Calculated properties

Within PBE force theorem, mean field, CrBa$_2$S$_2$Br$_2$ (I4/mmm) (transition: Néel) is found to have a Néel point from molecular-field theory with force-theorem exchange constants of 414 K.